DFT results

DFT (r2SCAN) gives YCoGe (#129) an energy by which FM order is favored over the best competing order of -39 meV per magnetic atom.
r²SCAN+rVV10 predicts that Pr2B4O8ICl (P1) has a bulk modulus K of 45 GPa.
r²SCAN+rVV10 predicts that Ta2VN5 (#14) has a formation energy of -1.13 eV per atom.
DFT (r2SCAN) gives Y8Si (#2) a formation energy of -0.18 eV per atom.
DFT-PBEsol predicts that YPt7Al4 (I4/mmm) (compare: mixture) has a volume V from the PBE functional revised for solids (PBEsol) of 15.13 A^3/atom and a PBEsol formation energy of -1.019 eV per atom.
DFT (r2SCAN) predicts that Ce3EuErN5 (#164) has a formation energy of -1.69 eV per atom.
r²SCAN+rVV10 predicts that Ir2VO7 (#33) has a volume per atom of 10.4 A^3/atom.
DFT (r2SCAN) predicts that Y2TiAl (#129) has a ρ of 4.06 g cm⁻³, an energy above the convex hull of competing phases of 104 meV atom⁻¹, a cohesive energy of the solid of 4.29 eV per atom and a total density of states (TDOS) at EF of 0.88 per eV per atom.
a learned potential, on a structure that the potential relaxed and DFT didn't predicts that Sr2Ag2BiAs (#59) has a volume after relaxation with a machine-learning interatomic potential instead of DFT of 26.62 A^3/atom, an energy of formation ΔEf from a machine-learned interatomic potential at the geometry optimized with that potential rather than DFT of -0.762 eV per atom and a MLP-predicted formation energy with respect to competing phases for a structure relaxed by the MLP only, without DFT of 15 meV atom⁻¹.
DFT (r2SCAN) gives CaMn3Au2 (P6/mmm) a ρ of 8.47 g cm⁻³, an energy above the convex hull of competing phases of 122 meV atom⁻¹, a cohesive energy of the solid of 3.44 eV per atom and a total density of states (TDOS) at EF of 0.51 per eV per atom.
r²SCAN+rVV10 gives AlTiSe3 (Pnma) a formation energy of -1.15 eV per atom.
hybrid DFT (HSE06) gives Ir2O3 (#167) a calculated bandgap of 2.62 eV.
DFT (r2SCAN) predicts that MnPdGe (#189) has a shear modulus G of 36 GPa and an elastic modulus of 97 GPa.
DFT (r2SCAN) gives a (120)-oriented surface of Nb3CrMn2AlSi2 (#38) an E_surf of 2.36 J/m².
DFT (r2SCAN) predicts that ThMn12-type YFe12 has a total magnetic moment per atom of 2.35 μB/atom.
DFT (r2SCAN) gives Zr2VSi (#139) a volume per atom of 20.2 A^3/atom.
diffusion Monte Carlo on cohesion (with LDA's fixed nodes, against r²SCAN) predicts that CsBI4 (Pnma) has a diffusion Monte Carlo correction to the cohesive energy of 0.09 eV per atom.
r²SCAN+rVV10 gives GeV2S5 (#2) a total magnetic moment per atom of 0.00 μB/atom.
DFT (r2SCAN) gives Co6B (Cmcm) (remark: the magnetic order is undecided) a spontaneous magnetization of 1.64 T, a magnitude of the spin polarization at the Fermi level of 64 % and an energy by which FM order is favored over the best competing order of 0.0 meV per magnetic atom.
DFT (r2SCAN) predicts that Mg3GeO5 (#194) has a total magnetic moment per atom of 0.00 μB/atom.
r²SCAN+rVV10 gives Y8CoRhPd6Sb8 (#216) a bulk modulus K of 96 GPa.
DFT (r2SCAN) gives a (111)-oriented surface of Bi2UO6 (#14) (remark: perhaps lowered by a distortion) an E_surf of 0.67 J/m².
DFT (r2SCAN) predicts that NbMnB2 (#62) has a shear modulus G of 179 GPa and an elastic modulus of 434 GPa.
DFT (r2SCAN) gives tetragonal BiCoO3 (remark: not an altermagnet) a current spin polarization along the optimal direction of 0.00 %, a max. AM spin splitting of 0.00 eV and an avg. altermagnetic splitting ΔE_avg of 0.000 eV.
DFT (r2SCAN) gives K3SiTe3 (#12) a shear modulus G of 10 GPa and an elastic modulus of 24 GPa.
DFT (r2SCAN) gives Co2CuAl3 (P-3m1) a ρ of 6.04 g cm⁻³, an energy above the convex hull of competing phases of 37 meV atom⁻¹, a cohesive energy of the solid of 4.43 eV per atom and a total density of states (TDOS) at EF of 0.21 per eV per atom.
r²SCAN+rVV10 gives In2SiTe5 (#44) a formation energy of -0.26 eV per atom.
r²SCAN+U+rVV10 gives CdMn2WO6 (#146) a bulk modulus K of 145 GPa.
r²SCAN+U+rVV10 gives SnV2O5 (#15) a total magnetic moment per atom of 0.50 μB/atom.
r²SCAN+rVV10 predicts that Cr2SiBi (P4/nmm) has a volume per atom of 17.8 A^3/atom.
DFT (r2SCAN) predicts that LiBH4 (Pnma) has a ρ of 0.70 g cm⁻³, an energy above the convex hull of competing phases of -63 meV atom⁻¹ and a cohesive energy of the solid of 3.23 eV per atom. When it is measured, the density is 0.666 g/cm³.
DFT (r2SCAN) predicts that YSc5N6 (#12) has a total magnetic moment per atom of 0.00 μB/atom.